First-principles data

hexagonal Hf$_5$NiSb$_3$ [P6$_3$/mcm, No. 193], neutral interstitial nitrogen atom, 36 atoms per supercell, pure elements as reference
functional: PET-OMat-S (machine-learned potential)
defect formation energy: -1.26 eV

cubic CaTiF$_6$ (001) surface [Fm$\bar{3}$m, No. 225], 4.1 Å thick layer
functional: DFT-r2SCAN
specific surface energy: 0.39 J m⁻²

tetragonal V$_3$Mo$_2$Rh (110) surface [P4/mmm, No. 123], 8.6 Å thick layer
functional: DFT-HSE06
work function Φ: 4.69 eV

monoclinic HgZn$_2$Te$_3$ [Cm, No. 8], bismuth incorporated on the tellurium sublattice (site 1 of 6), substituted fraction x = 1/18
functional: MACE-MPA-0 (machine-learned potential)
substitution energy: 1.27 eV

rhombohedral GeBi$_2$Te$_4$ [R$\bar{3}$m, No. 166], rhenium incorporated on the bismuth sublattice, substituted fraction x = 1/8
functional: mBEEF
total spin magnetic moment of the cell: 2 Bohr magnetons
max. atomic spin moment m$_s$: 1.292 Bohr magnetons

monoclinic Ba$_2$NbN$_3$ (001) surface [C2/c, No. 15], 6.6 Å thick layer
functional: DFT-r2SCAN
EA: 1.36 eV

trigonal SrCa$_2$Te$_3$ [P$\bar{3}$m1, No. 164], selenium incorporated on the tellurium sublattice (next to 3 Ca and 3 Sr), substituted fraction x = 1/12
functional: DFT-HSE06
remark: doubtful: it includes the strain energy of another functional's geometry
substitution energy: -0.54 eV

tetragonal Ir$_4$Pt$_5$ (110) surface [I4/mmm, No. 139], 11.7 Å thick layer
functional: r2SCAN+SOC
remark: doubtful: it includes the strain energy of another functional's geometry
specific surface energy: 2.80 J m⁻²

monoclinic Mo$_5$Ge$_3$ [C2/c, No. 15], lead incorporated on the molybdenum sublattice (6-fold site), substituted fraction x = 1/20
functional: DFT-PBEsol
density of states within about 0.4 eV of the Fermi energy: 0.725 states/eV per atom

orthorhombic AlGa$_2$N$_3$ (100) surface [Cmc2$_1$, No. 36], 4.7 Å thick layer
functional: DFT-r2SCAN
valence band maximum below the vacuum level: 5.70 eV

cubic Na$_{16}$Ba$_6$N [Im$\bar{3}$m, No. 229], neutral sodium vacancy defect (6-fold site), 46 atoms per supercell, pure elements as reference
functional: DFT-PBEsol
defect formation energy: 0.47 eV

tetragonal Cs$_4$RuO$_4$ (100) surface [I4/m, No. 87], 17.0 Å thick layer
functional: DFT-HSE06
remark: not the ground state
total magnetic moment per atom: 0.22 μ_B/atom

tetragonal Zr$_2$Sn (001) surface [I4/mmm, No. 139], 14.3 Å thick layer
functional: WC
work function Φ: 2.95 eV

orthorhombic Se [P2$_1$2$_1$2$_1$, No. 19], neutral vacancy (site 2 of 4), 32 atoms per supercell, pure elements as reference
functional: r2SCAN+D3(BJ)
defect formation energy: 0.18 eV

Ag2AlGaSTe3 [P1]
functional: PET-OMAD-S (machine-learned potential)
polycrystalline shear wave velocity: 1.794 km/s
Debye temperature derived from elastic moduli: 198.9 K

monoclinic HfSnS$_3$Te [Cm, No. 8], neutral hafnium vacancy defect (5-fold site), 24 atoms per supercell, pure elements as reference
functional: DFT-r2SCAN
remark: doubtful: it includes the strain energy of another functional's geometry
defect formation energy: 6.52 eV

tetragonal ScRu$_2$Ge$_2$ [I4/mmm, No. 139], neutral native germanium interstitial, 25 atoms per supercell, pure elements as reference
functional: LAK
remark: doubtful: it includes the strain energy of another functional's geometry
defect formation energy: 2.58 eV

PbSnSe2 [R3m], sheet, 1 layer
functional: rVV10
calculated direct band gap: 0.586 eV

monoclinic Bi$_3$GaO$_6$ [P2$_1$/c, No. 14]
functional: DFT-PBEsol
remark: without LO-TO splitting
top zone-centre optical mode: 544 cm⁻¹

Zr4InC2S [P-6m2]
functional: WC
remark: doubtful: it includes the strain energy of another functional's geometry
ΔE$_f$: -1.19 eV per atom

Ta3Sn [Pm-3n], Ag substituting for Ta, 1 in 24
functional: DFT-PBEsol
density of states within about 0.4 eV of the Fermi energy: 0.809 states/eV per atom

orthorhombic Nb$_5$Si$_3$ [Fmmm, No. 69], hafnium incorporated on the niobium sublattice (4-fold site), substituted fraction x = 1/20
functional: DFT (LDA)
remark: doubtful: it includes the strain energy of another functional's geometry
substitution energy: -0.15 eV

trigonal Ca$_2$PdAu$_3$In$_2$ [P3m1, No. 156], neutral gold vacancy defect (next to 1 Au, 4 Ca, 3 In and 3 Pd), 32 atoms per supercell, pure elements as reference
functional: SevenNet-0 (machine-learned potential)
defect formation energy: 0.97 eV

rhombohedral ordered InP$_{0.75}$As$_{0.25}$ (11$\bar{2}$0) surface [R3m, No. 160], 8.4 Å thick layer
functional: r2SCAN+D4
valence band maximum below the vacuum level: 5.38 eV

rhombohedral KN$_3$ (11$\bar{2}$0) surface [R$\bar{3}$m, No. 166], 8.3 Å thick layer
functional: SCAN+rVV10
valence band maximum below the vacuum level: 5.08 eV

tetragonal Au$_7$CuAl$_2$ (100) surface [I4/mmm, No. 139], 4.1 Å thick layer
functional: DFT-r2SCAN
density of states within about 0.2 eV of the Fermi energy: 0.328 states/eV per atom

hexagonal Ta$_4$B$_3$Sn [P6$_3$/mmc, No. 194], neutral tantalum vacancy defect (3-fold site), supercell of 48 atoms
functional: DFT-PBEsol
density of states within about 0.4 eV of the Fermi energy: 0.269 states/eV per atom

trigonal HfTiNbN$_3$ [P3m1, No. 156]
functional: DFT-PBEsol
remark: without LO-TO splitting
top zone-centre optical mode: 570 cm⁻¹

tetragonal ZrGaSe [P4/nmm, No. 129]
functional: DFT-HSE06
density of states within about 0.2 eV of the Fermi energy: 0.352 states/eV per atom

GaSO3H [P-1]
functional: MS2
remark: doubtful: it includes the strain energy of another functional's geometry
ΔE$_f$: -1.00 eV per atom

rhombohedral Ge$_6$SnSe$_8$ [R$\bar{3}$, No. 148], ultrathin sheet, 2-layer stack
functional: r2SCAN+rVV10
mean nearest-neighbor separation: 2.532 Å
distance between the outermost atomic planes: 8.309 Å
mean layer spacing: 5.363 Å

orthorhombic ScTa$_2$Ru (010) surface [Immm, No. 71], 4.5 Å thick layer
functional: r2SCAN+SOC
remark: doubtful: it includes the strain energy of another functional's geometry
specific surface energy: 2.08 J m⁻²